DFT results

optB88-vdW//rev-vdW-DF2 predicts that SiHF3* dissociation to SiF3* + H* at the (211) surface of rhodium (remark: not checked against measurements) has an energy change of the surface reaction, each species adsorbed on its own of -1.38 eV.
r²SCAN+rVV10//rev-vdW-DF2 predicts that CCHCO* → CHC* + CO* on Ir(211) (remark: not checked against measurements) has an energy change of the surface reaction, each species adsorbed on its own of -1.48 eV.
r²SCAN+rVV10//rev-vdW-DF2 gives the reaction Ru(tmm)(CO)2* → Ru(tmm)(CO)* + CO* on Ru(10-11) (tmm: trimethylenemethane) (remark: this method puts whole depositions too far uphill) an energy change of the surface reaction, each species adsorbed on its own of -0.39 eV.
optB88-vdW//rev-vdW-DF2 gives the reaction Al(CH3CH(CH3)O)Cl2* → Al(CH3CH(CH3)O)Cl* + Cl* on Al-terminated Al3Ti(110) (remark: this method puts whole depositions too far uphill) an energy change of the surface reaction, each species adsorbed on its own of 0.33 eV.
r²SCAN+rVV10//rev-vdW-DF2 predicts that the dissociation of adsorbed COOH into adsorbed CO and OH on the Si-terminated Mo3Si(110) surface (remark: not checked against measurements) has an energy change of the surface reaction, each species adsorbed on its own of -1.11 eV.
rev-vdW-DF2//r²SCAN+rVV10 predicts that the reaction O-H* + Ru(tmm)(CO)3 → O-Ru(CO)3(tmm·H)* (Ru(tmm)(CO)3 = tricarbonyl(trimethylenemethane)ruthenium) at a full inhibitor layer of acetylacetone (enol) (bound by Hacac + OH* → C5H7O2* + H2O; 2.8 per nm²) on Cu2O(100) model of the Cu native oxide, with 5.6 bridging OH sites per nm² (1.43 nm² cell) (remark: not checked against measurements) has an energy change of reaction from isolated reactants to adsorbed products of 2.19 eV.
rev-vdW-DF2 gives the reaction CH3NHCH2* → CH3NHCH* + H* on Si-terminated MnP-type RhSi(011) (axes b < a < c) (remark: not checked against measurements) an energy change of the surface reaction, each species adsorbed on its own of 0.34 eV.
optB88-vdW//rev-vdW-DF2 gives CH3OH* dissociation to CH3O* + H* at the (111) surface of platinum (remark: not checked against measurements) an energy change of the surface reaction, each species adsorbed on its own of 0.59 eV.
ωB97M-V//r²SCAN+rVV10 gives the reaction O-H* + HfCp(NMe2)3 → O-Hf(C5H5)(NMe2)2* + HNMe2 (HfCp(NMe2)3 = (cyclopentadienyl)tris(dimethylamido)hafnium) at a full inhibitor layer of ethanethiol (bound by EtSH + OH* → C2H5S* + H2O; 3.3 per nm²), less one molecule per cell, on OH-terminated amorphous HfO2 (6.7 OH nm⁻²) (1.19 nm² cell) (remark: not checked against measurements; a spectator ligand has slipped on or left its metal; one patch of a glass that a learned potential made) an energy change of reaction from isolated reactants to adsorbed products of -1.10 eV.
r²SCAN+rVV10 gives the reaction Ru(PhEt)(Et-chd) → Ru(PhEt)* + Et-chd (Ru(PhEt)(Et-chd) = (1-ethyl-1,4-cyclohexadiene)(ethylbenzene)ruthenium) at a full inhibitor layer of acetic acid (bound by AcOH + OH* → C2H3O2* + H2O; 3.4 per nm²) on OH-terminated amorphous SiO2 (4.1 OH nm⁻²) (1.45 nm² cell) (remark: not checked against measurements; one patch of a glass that a learned potential made; the slab has a lower form) a ΔEr for non-interacting reactants going to non-interacting products of 2.22 eV.
HSE06-D3(BJ)//r²SCAN+rVV10 gives the reaction Cl* + H* → HCl(g) (recombinative desorption) at neighbouring atoms of two dimers in one row (Si-Cl and Si-H) on otherwise hydrogen-terminated silicon (001)-(2×1) with one gallium atom in the nearest equivalent top site not bonded to the reaction site (no H on Ga, 2.36 nm² cell) (remark: not checked against measurements) an overall reaction energy, products separated of 3.15 eV.
optB88-vdW//rev-vdW-DF2 gives the surface reaction CH3CH2OH* + Cl* ⟶ CH3CH2O* + HCl* on the W(110) slab (remark: not checked against measurements) an energy change of the surface reaction, each species adsorbed on its own of 0.81 eV.
rev-vdW-DF2 gives the reaction SiHN(CH3)2* → SiN(CH3)2* + H* on Ru/Si-terminated CsCl-type RuSi(110) (remark: not checked against measurements) an energy change of the surface reaction, each species adsorbed on its own of 0.06 eV.
optB88-vdW//rev-vdW-DF2 gives the reaction Co(CH3N(CH3)CH2CHN(CH3)CH3)Cl2* → CoCl2* + CH3N(CH3)CH2CHN(CH3)CH3* on Si-terminated CoSi2(111) (remark: this method puts whole depositions too far uphill; a bond is so stretched that an adsorbate may be little more than its pieces) an energy change of the surface reaction, each species adsorbed on its own of -0.35 eV.
RPBE//rev-vdW-DF2 predicts that SiF2N(CH3)2* → N(CH3)2* + SiF2* on Si-terminated IrSi(011) (lattice parameters b < a < c) (remark: not checked against measurements) has an energy change of the surface reaction, each species adsorbed on its own of 0.15 eV.
r²SCAN+rVV10//rev-vdW-DF2 gives the reaction Ni(tmeda)Cl* → Ni(tmeda)* + Cl* on Si-terminated NiSi2(111) (tmeda: tetramethylethylenediamine) (remark: this method puts whole depositions too far uphill) an energy change of the surface reaction, each species adsorbed on its own of -0.55 eV.
rev-vdW-DF2 gives the loss of one H atom from adsorbed CH3NCH2CH2N to the Al/Ni-terminated NiAl(110) surface, leaving CH2NCH2CH2N* and H* (remark: not checked against measurements) an energy change of the surface reaction, each species adsorbed on its own of 0.28 eV.
r²SCAN+rVV10 gives the reaction O-H* + MoCl5 → O-MoCl4* + HCl at a full inhibitor layer of aniline (bound by aniline + OH* → C6H6N* + H2O; 2.3 per nm²), less one molecule per cell, on hydroxylated ZrO2(-111) in the monoclinic phase, with 4.5 bridging OH/nm² (1.33 nm² cell) (remark: not checked against measurements) an energy change of reaction from isolated reactants to adsorbed products of -2.87 eV and a ΔEr for non-interacting reactants going to non-interacting products of -2.27 eV.
r²SCAN+rVV10//rev-vdW-DF2 predicts that the dissociation of C2H5* into C2H4* and H* on the Al-terminated θ-CuAl2(001) surface precovered with 10.9 N atoms/nm² (1.46 nm² cell) (remark: not checked against measurements; the surface itself rearranges; may include a further rebuilding of the surface) has an energy change of the surface reaction, each species adsorbed on its own of 1.18 eV.
r²SCAN on r²SCAN+rVV10 geometries gives the reaction Si-O + HCl → Si-Cl + H-O of one molecule with one Si-O bond in Si30C10O55H30 supercell representing OSG (SiCOH) with 1 terminal methyl per 3 Si (mean over 3 typical bonds) (remark: the same calculation in r2SCAN+rVV10 missed its lab check on reaction energies; the glass is a bond-switching model) an energy change on reaction, starting from the free gas and the gas-free glass (negative when favoured) of 1.18 eV.
HSE06-D3(BJ)//r²SCAN+rVV10 predicts that the etch step F(g) → F (on the site's own Ge), with the surface's Ge-F parted (the first reaction of F• near the Ge-Si back bond of (*Si)GeF3; once the site has reacted with 2 F2) on Si0.5Ge0.5(100)-(2×1) slab with every dimer atom bonded to a single F (at a site where one Ge atom starts bonded to F at 1.70, F at 1.74, F at 1.75, Si at 2.38 Å, 1.22 nm² cell) (remark: not checked against measurements; its electronic state is in doubt; one random arrangement of the alloy) has an E(product) − E(separated reactants) of -3.28 eV.
rev-vdW-DF2//r²SCAN+rVV10 predicts that the reaction O-H* + HfCl4 → O-HfCl3* + HCl at a full inhibitor layer of aniline (bound by aniline + OH* → C6H6N* + H2O; 4.3 per nm²) on OH-terminated amorphous InGaZnO4 (6.9 OH nm⁻²) (1.16 nm² cell) (remark: not checked against measurements; one patch of a glass that a learned potential made; the slab has a lower form) has a ΔEr for non-interacting reactants going to non-interacting products of 0.27 eV.
optB88-vdW//r²SCAN+rVV10 predicts that the reaction InMe3 → InMe2* + Me* (InMe3 = trimethylindium) at a full inhibitor layer of aniline (bound by aniline → C6H6N* + ½ H2; 2.6 per nm²), less one molecule per cell, on Mo (110), bare (1.54 nm² cell) (remark: not checked against measurements; other bonds change too) has an energy change of reaction from isolated reactants to adsorbed products of -3.11 eV.
rev-vdW-DF2 predicts that the reaction C2H2* → 2 CH* on Si-terminated tetragonal MoSi2(112) (remark: not checked against measurements; the surface itself rearranges) has an energy change of the surface reaction, each species adsorbed on its own of -0.58 eV.
ωB97M-V//r²SCAN+rVV10 predicts that the reaction Mo(CO)6 → MoC6O6* (in which the surface's Si-N bond parts) on amorphous Si3N4 with 4.3 × 10¹⁴ F/cm² and 4.3 × 10¹⁴ NH/cm² (1.16 nm² cell) (remark: not checked against measurements; its edge-sharing tetrahedra may be unusually reactive; one patch of a glass that a learned potential made; the slab has a lower form) has an energy change of reaction from isolated reactants to adsorbed products of -0.24 eV.
HSE06-D3(BJ)//r²SCAN+rVV10 predicts that the reaction O-H* + HfI4 → O-HfI3* + HI on OH-terminated amorphous Ta2O5 (4.7 OH nm⁻²) (1.27 nm² cell) (remark: not checked against measurements; one patch of a glass that a learned potential made; the slab has a lower form) has an energy change of reaction from isolated reactants to adsorbed products of -2.75 eV, a ΔEr for non-interacting reactants going to non-interacting products of -2.10 eV and a by-product desorption energy of 0.66 eV.
ωB97M-V//r²SCAN+rVV10 predicts that the etch step (*Si)GeHF2 → *SiF + GeHF(g) (GeHF leaving) on Si(111), with one H on each top Si atom (1.15 nm² cell) (remark: r2SCAN+rVV10 missed its lab check on desorption) has a ΔE_rxn including desorption of the products of 1.00 eV.
r²SCAN+rVV10//rev-vdW-DF2 gives the loss of one H atom from adsorbed CH2NH2 to the Hf/N-terminated HfN(100) surface, leaving CHNH2* and H* (remark: not checked against measurements; the program warned about an electronic state) an energy change of the surface reaction, each species adsorbed on its own of 0.92 eV.
r²SCAN on r²SCAN+rVV10 geometries predicts that the reaction Al-O + HF → Al-F + H-O of one molecule with one Al-O bond in amorphous Al2SiO5 (at one 1.7 Å bond picked for a low transition state and for a low product, with the attacked Al bonded to 4 O, and the leaving O to 2 Al at an angle of 126° to the bond) (remark: the same calculation in r2SCAN+rVV10 missed its lab check on reaction energies; a learned potential made the glass; other bonds change too; the search is unsure in glasses with a metal; the molecule falls apart with no barrier; the attacked bond doesn't fully break) has an energy change on reaction, starting from the free gas and the gas-free glass (negative when favoured) of -1.98 eV.
r²SCAN+rVV10//rev-vdW-DF2 predicts that SiHN(CH3)2* → SiN(CH3)2* + H* on Si-terminated HfSi(210) (b < c < a) (remark: not checked against measurements) has an energy change of the surface reaction, each species adsorbed on its own of 0.31 eV.
r²SCAN+rVV10//rev-vdW-DF2 gives CHNH* dissociation to HCN* + H* at the (111) surface of copper (remark: not checked against measurements) an energy change of the surface reaction, each species adsorbed on its own of 0.35 eV.
RPBE//r²SCAN+rVV10 gives the reaction SiMe3(NMe2) → SiMe3* + NMe2* (dissociative adsorption) on bare TiN(100) (1.16 nm² cell) (remark: not checked against measurements) an energy of the product relative to the separated reactants of 1.78 eV and an E_rxn at the most stable site found (product vs. separated reactants) of 1.11 eV.